DFT results

monoclinic MgCd$_2$HgS$_4$ (No. 8) by r2SCAN → average of the 4 shortest interatomic distances from the S site 2.530 Å
rhombohedral BAl$_5$N$_6$ (No. 155) by PBE → volume 9.8 Å3/atom
WZ gallium arsenide by SevenNet-0 (machine-learned potential) → polycrystalline shear wave velocity 2.308 km s⁻¹, elastic Debye temperature θ$_D$ 266.8 K [experiment: GaAs (F-43m): transverse speed of sound 3.35 km/s (300 K); GaAs (phase not stated): Debye temperature 359 K (150 K, calorimetric)]
trigonal Hf$_2$CrN$_3$ (No. 164) by revPBE (remark: not the ground state) → total magnetic moment per atom 0.33 Bohr magnetons per atom
cubic perovskite potassium nickel trifluoride (No. 221), (001)-plane biaxial strain: +1.5% by PBE → density 3.763 g/cm³, mean NN distance 2.205 Å, shortest K–neighbor distance in the first coordination shell 2.879 Å, longest K–X distance (X = first-shell neighbor) 2.914 Å, strain perpendicular to the (001) plane -0.898 % [experiment: unstrained KNiF3 (cubic perovskite, Pm-3m): density 3.986 g/cm³ (298 K, X-ray density)]
rhombohedral HfWTi$_3$C$_5$ (No. 160) by PET-OMAD-S (machine-learned potential) → ΔE$_f$ -0.76 eV atom⁻¹
MoSeTe, atomically thin sheet, uniaxial Δa/a$_0$ = -1.5%, with a the shortest lattice vector by HSE06@PBE (remark: doubtful) → ionisation energy 4.88 eV
GaVS2Se2 (P-4m2), -3% biaxial strain in the (001) plane by LDA → DOS near E$_F$ (about ±0.2 eV) 0.467 states/eV per atom, spin polarisation in the vicinity of the Fermi level 61.41 %, largest atomic spin magnetic moment 1.228 μB